First-principles data

With r2SCAN+rVV10, we obtain for a zero-bias junction of w-Ga0.67Sc0.33N(0001) with Hf-terminated HfN(111) on both sides (8 cation monolayers, zigzag cation ordering, rock-salt HfN electrodes strained to the film's in-plane lattice, single-domain, planes counted in the direction of P) (remark: not checked against measurements; an interface reacted) a mean QTAIM charge of the cations in cation plane 1 of 0.84 e, a mean QTAIM charge of the cations in cation plane 2 of 1.68 e, a mean QTAIM charge of the cations in cation plane 3 of 1.70 e, a mean QTAIM charge of the cations in cation plane 4 of 1.70 e, a mean QTAIM charge of the cations in cation plane 5 of 1.70 e and a mean QTAIM charge of the cations in cation plane 6 of 1.69 e.